Al-for-Mo substitution at the commensurate tetragonal MoSi₂(110)/β-Si₃N₄(0001) interface, area per solute 0.53 nm², supercell with 3:1 surface cells, rotation angle 29.9°, in-plane strains in Si₃N₄ of 3.1% and 2.8% by r2SCAN (remark: not checked against measurements; an idealized interface, with no sites tried inside the Si3N4; the fracture surfaces are metastable; may not be fully relaxed; holds only for this coverage, as the guest rebuilds the face; includes a transfer of charge that parted faces wouldn't have) → solute energy on the Si₃N₄ fracture surface minus that on a substitutional site in bulk MoSi₂ -4.23 eV